First-principles data

α-cristobalite SiO2(101) with 4.9 single silanols per nm², reaction O-Co(C5H5)* + NH3 → O-Co(NH2)* + CpH (co-reactant's ligand exchange; following O-H* + CoCp2 → O-Co(C5H5)* + CpH; the grafted Co is bonded to one O and one OH of the surface), 1.63 nm² cell by transition-state theory on HSE06-D3(BJ)//r2SCAN+rVV10 (remark: r2SCAN+rVV10 missed its lab check on barriers; a spin crossing wasn't calculated; the products lie above the transition state; the reference surface isn't in its lowest form) -> log10 of the rate constant of crossing the barrier in s⁻¹ (from the adsorbed state, 100 °C) -13.2, log10 of the rate constant of crossing the barrier in s⁻¹ (from the adsorbed state, 200 °C) -8.0, log10 of the rate constant of crossing the barrier in s⁻¹ (from the adsorbed state, 300 °C) -4.6, log10 of the rate constant of crossing the barrier in s⁻¹ (from the adsorbed state, 400 °C) -2.2